{"formula": "amorphous indium-gallium oxide (1:5 In:Ga)", "case": "Ga atom (bonded to 5 O; to 6 O without the defect; 2.26 Å from the defect) at an O vacancy (charge 0; the missing O was bonded to 4 Ga; nearest metals Ga at 1.3 Å, Ga at 1.6 Å, Ga at 2.3 Å, Ga at 2.3 Å and Ga at 3.4 Å)", "xc": "r2SCAN meta-GGA", "remark": "not checked against measurements; a learned potential made the glass; with the core hole its sign may differ", "Ga 1s binding energy shift in the initial-state approximation, relative to the Ga mean in the pristine film [eV]": -0.10, "Ga 1s binding energy shift in the initial-state approximation, relative to the same atom without the defect [eV]": 0.45}
{"formula": "Ga2O3 with an amorphous structure", "case": "Ga atom (bonded to 5 O; to 4 O without the defect; 3.95 Å from the defect) at an O vacancy (charge 0; the missing O was bonded to 3 Ga; nearest metals Ga at 1.5 Å, Ga at 1.7 Å, Ga at 2.2 Å, Ga at 3.3 Å and Ga at 3.5 Å)", "xc": "r2SCAN meta-GGA", "remark": "not checked against measurements; a learned potential made the glass; with the core hole its sign may differ", "Ga 1s binding energy shift in the initial-state approximation, relative to the Ga mean in the pristine film [eV]": 0.34, "Ga 1s binding energy shift in the initial-state approximation, relative to the same atom without the defect [eV]": 0.10}
{"formula": "amorphous InGaZnO4", "case": "Ga atom (bonded to 4 O; to 5 O without the defect; 2.26 Å from the defect) at an O vacancy (charge +2; the missing O was bonded to 2 Ga and 1 Zn; nearest metals Zn at 1.6 Å, Ga at 2.3 Å, Ga at 2.3 Å, Ga at 2.6 Å and Ga at 3.2 Å)", "xc": "r2SCAN meta-GGA", "remark": "not checked against measurements; a learned potential made the glass; without the cell's charged background, about 0.2 eV higher per unit of positive charge; with the core hole its sign may differ", "Ga 1s binding energy shift in the initial-state approximation, relative to the Ga mean in the pristine film [eV]": 0.54, "Ga 1s binding energy shift in the initial-state approximation, relative to the same atom without the defect [eV]": 0.22}
{"formula": "amorphous indium gallium zinc oxide with an atomic ratio of In:Ga:Zn = 1:3:2", "case": "Ga atom (bonded to 4 O; 2.43 Å from the defect) at interstitial H (charge -1; as a hydroxyl; nearest metals Ga at 2.4 Å, Zn at 2.5 Å, Zn at 2.5 Å, Zn at 2.7 Å and Ga at 2.7 Å)", "xc": "r2SCAN meta-GGA", "remark": "not checked against measurements; a learned potential made the glass; metals trap two of the electrons, and in HSE06 such forms are almost never as stable as charge +1; includes a lasting rearrangement of the glass; without the cell's charged background, about 0.2 eV higher per unit of positive charge; with the core hole its sign may differ", "Ga 1s binding energy shift in the initial-state approximation, relative to the Ga mean in the pristine film [eV]": 0.31, "Ga 1s binding energy shift in the initial-state approximation, relative to the same atom without the defect [eV]": 0.43}
{"formula": "amorphous indium gallium zinc oxide with an atomic ratio of In:Ga:Zn = 3:2:1", "case": "Ga atom (bonded to 5 O; 3.75 Å from the defect) at interstitial H (charge -1; as a hydroxyl; nearest metals Zn at 2.3 Å, In at 2.5 Å, Ga at 2.6 Å, In at 2.8 Å and In at 3.4 Å)", "xc": "r2SCAN meta-GGA", "remark": "not checked against measurements; a learned potential made the glass; it may ionize in a larger cell; metals trap two of the electrons, and in HSE06 such forms are almost never as stable as charge +1; without the cell's charged background, about 0.2 eV higher per unit of positive charge; with the core hole its sign may differ", "Ga 1s binding energy shift in the initial-state approximation, relative to the Ga mean in the pristine film [eV]": 0.35, "Ga 1s binding energy shift in the initial-state approximation, relative to the same atom without the defect [eV]": 0.05}
{"formula": "amorphous indium gallium zinc oxide with an atomic ratio of In:Ga:Zn = 2:1:3", "case": "Ga atom (bonded to 5 O; to 4 O without the defect; 3.45 Å from the defect) at interstitial H (charge -1; as a hydroxyl; nearest metals Zn at 2.5 Å, Zn at 2.6 Å, In at 2.7 Å, In at 2.9 Å and Zn at 2.9 Å)", "xc": "r2SCAN meta-GGA", "remark": "not checked against measurements; a learned potential made the glass; it may ionize in a larger cell; metals trap two of the electrons, and in HSE06 such forms are almost never as stable as charge +1; without the cell's charged background, about 0.2 eV higher per unit of positive charge; with the core hole its sign may differ", "Ga 1s binding energy shift in the initial-state approximation, relative to the Ga mean in the pristine film [eV]": -0.41, "Ga 1s binding energy shift in the initial-state approximation, relative to the same atom without the defect [eV]": -0.23}
{"formula": "amorphous In-Ga oxide (In:Ga = 1:1)", "case": "Ga atom (bonded to 5 O; 3.62 Å from the defect) at an O vacancy (charge +2; the missing O was bonded to 1 In and 2 Ga; nearest metals Ga at 1.9 Å, In at 2.5 Å, Ga at 2.7 Å, In at 3.4 Å and Ga at 3.5 Å)", "xc": "r2SCAN meta-GGA", "remark": "not checked against measurements; a learned potential made the glass; includes a lasting rearrangement of the glass; without the cell's charged background, about 0.2 eV higher per unit of positive charge; with the core hole its sign may differ", "Ga 1s binding energy shift in the initial-state approximation, relative to the Ga mean in the pristine film [eV]": -0.29, "Ga 1s binding energy shift in the initial-state approximation, relative to the same atom without the defect [eV]": -0.11}
{"formula": "amorphous Ga-Zn oxide (Ga:Zn = 1:5)", "case": "Ga atom (bonded to 4 O; 3.45 Å from the defect) at an O vacancy holding two H (charge 0; as two H on metals; the missing O was bonded to 4 Zn; nearest metals Zn at 1.7 Å, Zn at 1.8 Å, Zn at 2.8 Å, Zn at 2.9 Å and Zn at 3.7 Å)", "xc": "r2SCAN meta-GGA", "remark": "not checked against measurements; a learned potential made the glass; with the core hole its sign may differ", "Ga 1s binding energy shift in the initial-state approximation, relative to the Ga mean in the pristine film [eV]": 0.28, "Ga 1s binding energy shift in the initial-state approximation, relative to the same atom without the defect [eV]": 0.03}